| formula | space group | observed | method | result |
|---|---|---|---|---|
| dolomite-type SrSn(BO3)2 | R-3 | - | r²SCAN | lattice thermal conductivity in r2SCAN at 300 K in the best direction 8.72 W/(m K) |
| garnet-type Sr3Sc2Ge3O12 | - | - | r²SCAN | share of the heat-carrying phonons' scattering that is by four-phonon collisions at 300 K by the Boltzmann equation in r2SCAN 3.7 % |
| Sc3AlN2 | P63/mmc | - | linear response in r2SCAN | electron-phonon coupling λ 0.48 |
| (20-5)-oriented Sm8Sb3O8 surface | C2/m, No. 12 | - | r²SCAN | surface energy 0.8 J/m² |
| Ag2Ga2Se3S | C2 | - | r²SCAN | lattice thermal conductivity along a at 300 K by the Boltzmann equation in r2SCAN 0.55 W/(m K); lattice thermal conductivity along b at 300 K by the Boltzmann equation in r2SCAN 0.52 W/(m K); lattice thermal conductivity along c at 300 K by the Boltzmann equation in r2SCAN 0.50 W/(m K); free path beyond which half of the heat is carried at 300 K by the Boltzmann equation in r2SCAN 3.3 nm; mean lattice thermal conductivity with one isotope of each element at 300 K by the Boltzmann equation in r2SCAN 0.52 W/(m K); share of the heat-carrying phonons' scattering that is by four-phonon collisions at 300 K by the Boltzmann equation in r2SCAN 38.1 % |
| CsCl-type CsAu | Pm-3m | density = 7.065 g/cm³ (CsCl type) | r²SCAN | density 6.97 g/cm³; energy above competing phases 6 meV/atom |
| rhombohedral aluminum carbide | R-3m, No. 166 | band gap = 2.0 eV (approximate value) | HSE06 | calculated band gap 2.1 eV |
| Cu3NbTe2Se2 | Cmm2, No. 35 | - | r²SCAN | formation energy -0.5 eV per atom |